Calculations on a Ga atom (bonded to 4 O at 1.80 to 1.93 Å) in amorphous In-Ga-Zn oxide (In:Ga:Zn = 2:2:1) (defect-free, quenched sample 4) with r²SCAN with semicore states (remark: such values missed their lab check; a learned potential made the glass) yield a gallium-71 quadrupolar coupling C_Q of 26.3 MHz.
Calculations on a Ga atom (bonded to 4 O; 3.67 Å from the defect) at an O vacancy holding one H (charge -1; as H on metal; the missing O was bonded to 1 Ga and 2 Zn; nearest metals Zn at 1.3 Å, Zn at 1.6 Å, Ga at 1.7 Å, In at 3.1 Å and Zn at 3.5 Å) in amorphous InGaZnO4 of low density (5.24 g/cm³) with r2SCAN (remark: such values missed their lab check; a learned potential made the glass; metals trap two of the electrons, and in HSE06 such forms are almost never as stable as charge +1; the sign means little, as η is near 1) yield a gallium-71 quadrupolar coupling C_Q of 14.0 MHz and an EFG asymmetry parameter η of 0.91.
Calculations on a Ga atom (bonded to 5 O; 3.71 Å from the defect) at interstitial H (charge -1; as H on metal; nearest metals Ga at 1.5 Å, Ga at 2.9 Å, Ga at 2.9 Å, Ga at 3.0 Å and Ga at 3.3 Å) in Ga2O3 (amorphous) with HSE06 on r²SCAN geometries (remark: such values missed their lab check; a learned potential made the glass; usually not the lowest form at this charge; the sign means little, as η is near 1) yield a gallium-71 quadrupolar coupling C_Q of -24.1 MHz.